DFT results

Task: estimate the RPBE at r2SCAN's lattice result for a pair made of a substitutional nitrogen dopant and a substitutional germanium dopant (NSi–GeSi) in silicon (Si) (C3v-symmetric defect, net charge 0).
Answer: mean distance from N to 3 Si neighbours (for the defect's N, 64-site cell, one k-point) 1.876 Å